First-principles data

Task: estimate the TPSS result for C3Si2Ti (space group P3m1) (remark: doubtful).
Answer: m_h* (harmonic average over directions) 0.760 m_0

Q: What does PBEsol give for cesium dichlorobromide (CsBrCl2) (space group P6_3/mmc) (remark: doubtful)?
A: The m_h* (harmonic average over directions) is 2.119 m_0.

Q: What does PBEsol give for Al2KNaPo3Te (space group C2)?
A: The m_h* (harmonic average over directions) is 0.443 m_0, the VRH shear modulus G is 11.98 GPa, the aggregate Young's modulus Y (VRH) is 30.38 GPa, the highest phonon frequency at q = 0 for the cell used in the calculation is 309.2 1/cm, the ΔH_mix relative to Na2Al2Po3Te (Fmm2) and K2Al2Po3Te (Fmm2) is 5.907 meV/atom and the Poisson's ratio from the Hill-averaged bulk and shear moduli is 0.268.

Task: estimate the LDA result for Cd5SSe2Te3Zn (space group Cm) (remark: doubtful: the gap is so narrow that the bands may be inverted).
Answer: m_h* (harmonic average over directions) 0.115 m_0

Q: What does PBEsol give for LiMgHgSb (space group F-43m) (remark: doubtful: the gap is so narrow that the bands may be inverted)?
A: The m_h* (harmonic average over directions) is 0.074 m_0.

Q: What does GAM give for YCuOS (space group R-3m)?
A: The m_h* (harmonic average over directions) is 1.101 m_0.

Task: estimate the vdW-DF3-opt2 result for CdMg2S2Se (space group Imm2) (remark: doubtful).
Answer: m_h* (harmonic average over directions) 0.854 m_0

Task: estimate the PBEsol result for Ge2O6Sn (space group Ima2).
Answer: m_h* (harmonic average over directions) 2.896 m_0

Q: What does r²SCAN give for the calcium magnesium selenide CaMg3Se4 (space group Cm) (remark: doubtful)?
A: The m_h* (harmonic average over directions) is 0.876 m_0.

Q: What does rev-vdW-DF2 give for InRhF6 (space group R-3) (remark: doubtful)?
A: The m_h* (harmonic average over directions) is 6.195 m_0.

Q: What does r2SCAN+rVV10 give for BiSbSeTe2 (space group P2/m)?
A: The m_h* (harmonic average over directions) is 0.136 m_0.

Q: What does PBEsol give for the cesium yttrium magnesium selenide CsYMgSe3 (space group Cmcm)?
A: The m_h* (harmonic average over directions) is 0.631 m_0, the VRH shear modulus G is 15.29 GPa, the aggregate Young's modulus Y (VRH) is 37.89 GPa, the highest phonon frequency at q = 0 for the cell used in the calculation is 337.9 1/cm, the Poisson's ratio from the Hill-averaged bulk and shear moduli is 0.239 and the aggregate compressional wave velocity V_P is 3.191 km/s.

Task: estimate the TM result for the barium calcium gold antimonide BaCaAuSb (space group F-43m).
Answer: m_h* (harmonic average over directions) 0.234 m_0

Q: What does PBEsol give for NaGaSiO4 (space group I-4) (remark: doubtful)?
A: The m_h* (harmonic average over directions) is 2.979 m_0.

Task: estimate the HLE16 result for As2In5P3 (space group C2).
Answer: m_h* (harmonic average over directions) 0.161 m_0

Task: estimate the PBEsol result for GeS12Si5 (space group C2) (remark: doubtful).
Answer: m_h* (harmonic average over directions) 2.033 m_0